Computed values

With r²SCAN+U shifted to the HSE06 gap, we obtain for CoCuO₇P₂ (P1, No. 1) a refractive index in the long-wavelength limit of 1.77, a clamped-ion dielectric permittivity ε(∞) of 3.12, a 589 nm refractive index of 1.81, a long-wavelength birefringence of 0.136, an optical anisotropy Δn (589 nm) of 0.175 and an Abbe coefficient of 18.

With r²SCAN shifted to the HSE06 gap+SOC, we obtain for Sr4Bi2O (P21/m) a refractive index in the long-wavelength limit of 3.78, a clamped-ion dielectric permittivity ε(∞) of 14.3, a 589 nm refractive index of 3.45, a long-wavelength birefringence of 0.598, an optical anisotropy Δn (589 nm) of 0.311 and a threshold energy for direct absorption of 1 per micrometer of 0.20 eV.

With r²SCAN shifted to the HSE06 gap, we obtain for CrO₆Y₂ (I-42m, No. 121) a refractive index in the long-wavelength limit of 2.09, a clamped-ion dielectric permittivity ε(∞) of 4.38, a 589 nm refractive index of 2.17, a long-wavelength birefringence of 0.022, an optical anisotropy Δn (589 nm) of 0.028 and an Abbe coefficient of 18.

Calculations on Ba₄O₁₂Pu₃Zn (P-1, No. 2) with r²SCAN shifted to the HSE06 gap yield a refractive index in the long-wavelength limit of 2.14, a clamped-ion dielectric permittivity ε(∞) of 4.57, a 589 nm refractive index of 2.25, a long-wavelength birefringence of 0.111, an optical anisotropy Δn (589 nm) of 0.198 and a threshold energy for direct absorption of 1 per micrometer of 2.55 eV.

Calculations on AuGdInLi (F-43m, No. 216) with r²SCAN shifted to the HSE06 gap yield a refractive index in the long-wavelength limit of 4.92, a clamped-ion dielectric permittivity ε(∞) of 24.2, a 589 nm refractive index of 3.68, a threshold energy for direct absorption of 1 per micrometer of 0.81 eV, a calculated blueshift of the absorption onset from the bandgap of 0.60 eV and a threshold energy for direct absorption of 10 per micrometer of 1.16 eV.

Calculations on Cs₄Np₃O₁₂Tl (Im-3m, No. 229) with r²SCAN shifted to the HSE06 gap yield a refractive index in the long-wavelength limit of 2.11, a clamped-ion dielectric permittivity ε(∞) of 4.45, a 589 nm refractive index of 2.20, a threshold energy for direct absorption of 1 per micrometer of 3.48 eV, a calculated blueshift of the absorption onset from the bandgap of 0.89 eV and a threshold energy for direct absorption of 10 per micrometer of 3.69 eV.

With r²SCAN shifted to the HSE06 gap, we obtain for CdF₈Na₆ (Fm-3m, No. 225) a refractive index in the long-wavelength limit of 1.36, a clamped-ion dielectric permittivity ε(∞) of 1.86, a 589 nm refractive index of 1.37, an Abbe coefficient of 84, a threshold energy for direct absorption of 1 per micrometer of 7.74 eV and a calculated blueshift of the absorption onset from the bandgap of 0.90 eV.

Calculations on BrI₂Na₃ (I4/mmm, No. 139) with r²SCAN+rVV10 shifted to the HSE06 gap yield a refractive index in the long-wavelength limit of 1.80, a clamped-ion dielectric permittivity ε(∞) of 3.24, a 589 nm refractive index of 1.84, a long-wavelength birefringence of 0.002, an optical anisotropy Δn (589 nm) of 0.002 and an Abbe coefficient of 28.

With r²SCAN+rVV10 shifted to the HSE06 gap, we obtain for OsF6 (Pnma) a refractive index in the long-wavelength limit of 2.01, a clamped-ion dielectric permittivity ε(∞) of 4.04, a 589 nm refractive index of 0.86, a long-wavelength birefringence of 0.263, an optical anisotropy Δn (589 nm) of 1.375 and a threshold energy for direct absorption of 1 per micrometer of 1.66 eV.

With r²SCAN shifted to the HSE06 gap, we obtain for AsO₂₄P₆Ta₃ (R3, No. 146) a refractive index in the long-wavelength limit of 1.77, a clamped-ion dielectric permittivity ε(∞) of 3.14, a 589 nm refractive index of 1.81, a long-wavelength birefringence of 0.011, an optical anisotropy Δn (589 nm) of 0.012 and an Abbe coefficient of 28.

With r²SCAN+rVV10 shifted to the HSE06 gap, we obtain for Br₂Cl₄K₂Pd (I4/mmm, No. 139) a refractive index in the long-wavelength limit of 2.18, a clamped-ion dielectric permittivity ε(∞) of 4.76, a 589 nm refractive index of 2.56, a long-wavelength birefringence of 0.197, an optical anisotropy Δn (589 nm) of 0.430 and a threshold energy for direct absorption of 1 per micrometer of 2.29 eV.

With r²SCAN shifted to the HSE06 gap, we obtain for Cu₃O₁₆P₄Sr₃ (C2/c, No. 15) a refractive index in the long-wavelength limit of 1.67, a clamped-ion dielectric permittivity ε(∞) of 2.80, a 589 nm refractive index of 1.70, a long-wavelength birefringence of 0.048, an optical anisotropy Δn (589 nm) of 0.056 and an Abbe coefficient of 37.

With r²SCAN shifted to the HSE06 gap, we obtain for chalcopyrite CuBSe2 (I-42d) a refractive index in the long-wavelength limit of 2.84, a clamped-ion dielectric permittivity ε(∞) of 8.08, a 589 nm refractive index of 3.07, a long-wavelength birefringence of 0.022, an optical anisotropy Δn (589 nm) of 0.017 and a threshold energy for direct absorption of 1 per micrometer of 3.03 eV.

With r²SCAN+rVV10 shifted to the HSE06 gap, we obtain for Cl₆CuPd (C2/m, No. 12) a refractive index in the long-wavelength limit of 2.72, a clamped-ion dielectric permittivity ε(∞) of 7.42, a 589 nm refractive index of 3.73, a long-wavelength birefringence of 0.316, an optical anisotropy Δn (589 nm) of 0.723 and a threshold energy for direct absorption of 1 per micrometer of 1.88 eV.

Calculations on LiP₂YZn (P3m1, No. 156) with r²SCAN shifted to the HSE06 gap yield a refractive index in the long-wavelength limit of 3.24, a clamped-ion dielectric permittivity ε(∞) of 10.5, a 589 nm refractive index of 4.13, a long-wavelength birefringence of 0.032, an optical anisotropy Δn (589 nm) of 0.103 and a threshold energy for direct absorption of 1 per micrometer of 2.17 eV.

Calculations on Ba₂Li₂O₆Pu (R-3m, No. 166) with r²SCAN shifted to the HSE06 gap yield a refractive index in the long-wavelength limit of 1.97, a clamped-ion dielectric permittivity ε(∞) of 3.90, a 589 nm refractive index of 2.03, a long-wavelength birefringence of 0.046, an optical anisotropy Δn (589 nm) of 0.037 and a threshold energy for direct absorption of 1 per micrometer of 2.80 eV.

With r²SCAN+U shifted to the HSE06 gap, we obtain for F₆FeKPd (P312, No. 149) a refractive index in the long-wavelength limit of 1.51, a clamped-ion dielectric permittivity ε(∞) of 2.29, a 589 nm refractive index of 1.53, a long-wavelength birefringence of 0.063, an optical anisotropy Δn (589 nm) of 0.073 and an Abbe coefficient of 33.

Calculations on LiS₂Tb (R-3m, No. 166) with r²SCAN shifted to the HSE06 gap yield a refractive index in the long-wavelength limit of 2.32, a clamped-ion dielectric permittivity ε(∞) of 5.40, a 589 nm refractive index of 2.44, a long-wavelength birefringence of 0.095, an optical anisotropy Δn (589 nm) of 0.115 and an Abbe coefficient of 15.

With r²SCAN+rVV10 shifted to the HSE06 gap, we obtain for NaCaBiBr6 (P-31c) a refractive index in the long-wavelength limit of 1.99, a clamped-ion dielectric permittivity ε(∞) of 3.97, a 589 nm refractive index of 2.07, a long-wavelength birefringence of 0.026, an optical anisotropy Δn (589 nm) of 0.029 and an Abbe coefficient of 17.

With r²SCAN+rVV10 shifted to the HSE06 gap, we obtain for Tl3Nd2AcTe6 (C2/m) a refractive index in the long-wavelength limit of 2.92, a clamped-ion dielectric permittivity ε(∞) of 8.55, a 589 nm refractive index of 3.39, a long-wavelength birefringence of 0.012, an optical anisotropy Δn (589 nm) of 0.008 and a threshold energy for direct absorption of 1 per micrometer of 2.30 eV.

Calculations on ErRb₃S₆Y₂ (C2/m, No. 12) with r²SCAN+rVV10 shifted to the HSE06 gap yield a refractive index in the long-wavelength limit of 2.14, a clamped-ion dielectric permittivity ε(∞) of 4.57, a 589 nm refractive index of 2.23, a long-wavelength birefringence of 0.078, an optical anisotropy Δn (589 nm) of 0.098 and an Abbe coefficient of 16.

Calculations on Rb2SnW3O12 (C2) with r²SCAN shifted to the HSE06 gap yield a refractive index in the long-wavelength limit of 1.98, a clamped-ion dielectric permittivity ε(∞) of 3.94, a 589 nm refractive index of 2.04, a long-wavelength birefringence of 0.069, an optical anisotropy Δn (589 nm) of 0.077 and an Abbe coefficient of 25.

With r²SCAN shifted to the HSE06 gap+SOC, we obtain for Br₂CaI₂Rb₂ (I4/mmm, No. 139) a refractive index in the long-wavelength limit of 1.75, a clamped-ion dielectric permittivity ε(∞) of 3.06, a 589 nm refractive index of 1.79, a long-wavelength birefringence of 0.025, an optical anisotropy Δn (589 nm) of 0.030 and an Abbe coefficient of 27.

Calculations on Cs₂F₆KMo (Fm-3m, No. 225) with r²SCAN+U shifted to the HSE06 gap yield a refractive index in the long-wavelength limit of 1.56, a clamped-ion dielectric permittivity ε(∞) of 2.43, a 589 nm refractive index of 1.57, an Abbe coefficient of 65, a threshold energy for direct absorption of 1 per micrometer of 6.98 eV and a calculated blueshift of the absorption onset from the bandgap of 2.58 eV.

With r²SCAN+rVV10 shifted to the HSE06 gap, we obtain for CsNiCl3-type Br₃CdCs a refractive index in the long-wavelength limit of 1.86, a clamped-ion dielectric permittivity ε(∞) of 3.46, a 589 nm refractive index of 1.90, a long-wavelength birefringence of 0.007, an optical anisotropy Δn (589 nm) of 0.005 and an Abbe coefficient of 28. Experimentally, Br3CdCs (P63/mmc) has a refractive index of 1.76 (hexagonal, at 1000 nm).

With r²SCAN+U shifted to the HSE06 gap, we obtain for FeLi₄MnO₆ (C2, No. 5) a refractive index in the long-wavelength limit of 2.35, a clamped-ion dielectric permittivity ε(∞) of 5.51, a 589 nm refractive index of 2.05, a long-wavelength birefringence of 0.305, an optical anisotropy Δn (589 nm) of 0.925 and a threshold energy for direct absorption of 1 per micrometer of 1.91 eV.

With r²SCAN+rVV10 shifted to the HSE06 gap, we obtain for orthorhombic Br₃CsPb a refractive index in the long-wavelength limit of 2.04, a clamped-ion dielectric permittivity ε(∞) of 4.18, a 589 nm refractive index of 2.18, a long-wavelength birefringence of 0.045, an optical anisotropy Δn (589 nm) of 0.066 and a threshold energy for direct absorption of 1 per micrometer of 2.72 eV.

Calculations on Ta3N5 (Cmcm) with r²SCAN shifted to the HSE06 gap yield a refractive index in the long-wavelength limit of 2.92, a clamped-ion dielectric permittivity ε(∞) of 8.53, a 589 nm refractive index of 3.21, a long-wavelength birefringence of 0.079, an optical anisotropy Δn (589 nm) of 0.174 and a threshold energy for direct absorption of 1 per micrometer of 2.48 eV.

With r²SCAN shifted to the HSE06 gap, we obtain for Hf2Pd2InSb (I-42d) a refractive index in the long-wavelength limit of 4.29, a clamped-ion dielectric permittivity ε(∞) of 18.4, a 589 nm refractive index of 4.74, a long-wavelength birefringence of 0.015, an optical anisotropy Δn (589 nm) of 0.443 and a threshold energy for direct absorption of 1 per micrometer of 0.94 eV.

With r²SCAN+rVV10 shifted to the HSE06 gap, we obtain for SnSb4Se7 (P-3m1) a refractive index in the long-wavelength limit of 5.10, a clamped-ion dielectric permittivity ε(∞) of 26.0, a 589 nm refractive index of 5.62, a long-wavelength birefringence of 0.255, an optical anisotropy Δn (589 nm) of 0.890 and a threshold energy for direct absorption of 1 per micrometer of 0.64 eV.

Calculations on Nb₂PS₁₀ (P2₁2₁2, No. 18) with r²SCAN+rVV10 shifted to the HSE06 gap yield a refractive index in the long-wavelength limit of 2.42, a clamped-ion dielectric permittivity ε(∞) of 5.85, a 589 nm refractive index of 2.58, a long-wavelength birefringence of 0.248, an optical anisotropy Δn (589 nm) of 0.343 and a threshold energy for direct absorption of 1 per micrometer of 2.73 eV.

Calculations on Sr3MgOs2O9 (P-3m1) with r²SCAN shifted to the HSE06 gap yield a refractive index in the long-wavelength limit of 2.45, a clamped-ion dielectric permittivity ε(∞) of 5.99, a 589 nm refractive index of 2.79, a long-wavelength birefringence of 0.058, an optical anisotropy Δn (589 nm) of 0.098 and a threshold energy for direct absorption of 1 per micrometer of 2.64 eV.